Calculated properties

NbRu$_{5}$Ti$_{4}$ [P4/mmm] was studied in HSE, where its computed E$_{gap}$ equals 0.0 eV.
a (010)-oriented Nb$_{2}$O$_{8}$TiW surface [Cmmm] (slab thickness = 6.9 Å) was studied in PBEsol+DMFT, where its computed E$_{gap}$ equals 0.0 eV.
Within GGA-PBEsol, a thin (101)-oriented layer of SbSc$_{2}$ (thickness ≈ 7 Å, Lu substituted for the outermost Sc) is found to have a computed E$_{gap}$ of 0.0 eV.
The (0001) surface of D019 Co3Pt [P63/mmc] (8.2 Å film) was studied in r2SCAN+rVV10, where its computed E$_{gap}$ equals 0.0 eV.